Crystal & System & Functional & Remark & Result \\
\hline
clean (110) face of GaAs & reaction PH3(g) → PH2* + H* (dissociative adsorption; PH2 goes to the Ga atom and H to the As atom) at two bonded surface atoms (bare Ga and bare As), 1.35 nm² cell & ωB97M-V//r²SCAN+rVV10 & not checked against measurements & reactant adsorption energy (negative if bound) -0.78 eV; product energy referenced to the separated reactants -0.55 eV \\
Si(110) with H termination away from the reaction site & reaction SiHCl3(g) → SiHCl2* + Cl* (dissociative adsorption; SiHCl2 goes to the Ge atom and Cl to the Si atom) at two bonded surface atoms (bare Si and bare Ge), 1.25 nm² cell & rev-vdW-DF2//r²SCAN+rVV10 & not checked against measurements & reactant adsorption energy (negative if bound) -0.36 eV; product energy referenced to the separated reactants -1.87 eV \\
2×1-reconstructed Si(001) with rebonded SB steps, otherwise H-terminated & reaction Ge2H6(g) → GeH3* + GeH3* (dissociative adsorption) at the two atoms of the upper terrace's last dimer (bare Si and bare Si), 4.73 nm² cell & RPBE//r²SCAN+rVV10 & not checked against measurements & reactant adsorption energy (negative if bound) 0.09 eV; product energy referenced to the separated reactants, at the energetically preferred site found -1.86 eV \\
hydroxylated (101) face of α-cristobalite (SiO2) bearing 4.9 Q³ silanols per nm² & etch step (*O)3Zr(OH) + HF(g) → (*O)3ZrF + H2O(g) (HF replacing OH; Zr in place of the reacting Si atom), 1.63 nm² cell & HSE06-D3(BJ)//r²SCAN+rVV10 with a ωB97M-V cluster correction & not checked against measurements; a lower adsorbed state, with the proton already passed, may exist & E_ads of the reactant (negative if bound) -0.64 eV \\
bare Al2O3(0001) (α phase) & reaction H2 → H* + H* (dissociative adsorption), 1.37 nm² cell & rev-vdW-DF2//r²SCAN+rVV10 & not checked against measurements & reactant adsorption energy (negative if bound) -0.17 eV; product energy referenced to the separated reactants -0.42 eV \\
m-HfO2(-111) fluorinated to 18.3 F per nm² & ligand transfer F* + Sn(acac)2 → acac* + SnF(acac), which hands acac to a top Hf atom (originally bonded to 5 F and 3 O), 1.31 nm² cell & ωB97M-V//r²SCAN+rVV10 & not checked against measurements; the starting site has a lower form; the surface is metastable, as it has a lower form & reactant adsorption energy before reaction (negative means binding) -0.89 eV; ΔE_rxn (separated reactants → separated products) -0.82 eV; reaction energy to the adsorbed products, referenced to the separated reactants, excluding desorption -2.07 eV; desorption energy of the gaseous reaction product 1.25 eV \\
unmodified (-111) face of monoclinic-phase ZrO2 & etch step CH3Cl(g) → CH3 (on 1 O) + Cl (on 1 Zr) (CH3Cl breaking its C-Cl bond), 1.33 nm² cell & RPBE//r²SCAN+rVV10 & not checked against measurements & reactant adsorption energy before reaction (negative means binding) 0.09 eV; energy of reaction, separated reactants to product -0.59 eV \\
amorphous InGaZnO4 with an unpassivated surface & etch step *In + *OH + HCl(g) → *In-Cl + H2O(g) (HCl turning OH into H2O, with its Cl going to In; once the site has reacted with 1 HCl), 1.16 nm² cell & rev-vdW-DF2//r²SCAN+rVV10 & not checked against measurements; one patch of a glass that a learned potential made; the reference surface relaxed to a lower form & reactant adsorption energy before reaction (negative means binding) -0.59 eV \\